diamond cubic silicon, complex formed by a nitrogen substitutional and a single vacancy (N(Si)–Va(Si)), charge 0, spin 1/2, about Cs symmetry, nucleus: Si with 4 Si at 2.36 Å, 5.92 Å from the atom with the most spin, mean of 2 alike | DD-PBE0 on HSE06 geometries | integrated spin magnetization in the atom's Voronoi volume: 0.017 electrons
monoclinic hafnia in #14, carbon at the oxygen position (C(O)), charge +3, spin 1/2, on the O site with 3 Hf at a mean 2.08 Å, about C1 symmetry, nucleus: Hf with 6 O at 2.06 to 2.19 Å and 1 C at 2.31 Å, 2.31 Å from the atom with the most spin | PBEsol on HSE06 geometries | integrated spin magnetization in the atom's Voronoi volume: 0.093 electrons
4H-silicon carbide in #186, silicon self-interstitial (Si(i)), 4H polytype, charge +3, spin 1/2, about C3v symmetry, nucleus: C with 5 Si at 1.83 to 2.06 Å, 1.83 Å from the atom with the most spin, mean of 3 alike | r²SCAN on HSE06 geometries (remark: this charge is never the stable one) | integrated spin magnetization in the atom's Voronoi volume: 0.041 electrons